First-principles data

[PBEsol] rhombohedral InBNSb (R3m), constrained to the InBNAs lattice: mean distance to the nearest neighbour = 1.824 Å, mean distance from the Sb site to its 3 nearest neighbours = 2.184 Å
[PBE] rutile (titania), (110)-plane biaxial strain: +2.4% (remark: doubtful): mean electron effective mass = 0.88 m_e; vs lab value: unstrained TiO2 (anatase, I41/amd): electron mass = 1 m_e (smallest effective mass, slightly oxygen-deficient)
[PBEsol] monoclinic PtNiPd₂Ge₄ (Pm): shortest distance from Ni to its first shell of neighbours = 2.400 Å, longest distance from Ni to its first shell of neighbours = 2.526 Å
[MACE-MPA-0 (machine-learned potential)] rhombohedral AuSbO₂ (R3̄m): volume = 17.7 Å³/atom